revPBE predicts that Co3PdNi2 (P3m1) has a net magnetization of 1.16 μB/atom. DFT (LDA) gives CeRu2Si2 (I4/mmm) a net magnetization of 0.00 μB/atom. DFT (PBEsol) gives Fe6CoNi (Amm2) a net magnetization of 2.14 μB/atom. DFT (PBE) predicts that VPtTe4 (P2/m) (ε_[001] = +1.5%, uniaxial) has a net magnetization of 0.27 μB/atom. WC predicts that CaMnSO2 (P4/mmm) (6 GPa) has a net magnetization of 0.00 μB/atom. DFT (r2SCAN) gives Nb2MoWFe8 (P3m1) a net magnetization of 1.50 μB/atom. DFT (PBEsol) predicts that K2CrF4 (Fmmm) (remark: not the ground state) has a net magnetization of 0.00 μB/atom. rVV10+U predicts that a nanosheet of CuNiO4 has a net magnetization of 0.17 μB/atom. DFT (PBEsol) predicts that SmPd2Ga2 (I4/mmm) has a net magnetization of 1.20 μB/atom. LDA (VWN) predicts that ZrReS4 (P-6m2) has a net magnetization of 0.00 μB/atom. LAK predicts that CaLi9Co2 (P6/mmm) has a net magnetization of 0.30 μB/atom. DFT (r2SCAN) predicts that CsK2Ni2F7 (I4/mmm) has a net magnetization of 0.00 μB/atom. DFT (PBEsol) predicts that FeCoB2 (Amm2) has a net magnetization of 0.23 μB/atom. PW91 predicts that a nanosheet of TiVO4 (uniaxially strained in-plane by +1.5%, normal to a shortest lattice vector) has a net magnetization of 0.17 μB/atom. DFT (r2SCAN) gives CoZnTe2 (P-4m2) a net magnetization of 0.00 μB/atom. DFT (r2SCAN) gives Rb2Ni2Ta4O13 (C2/m) a net magnetization of 0.19 μB/atom.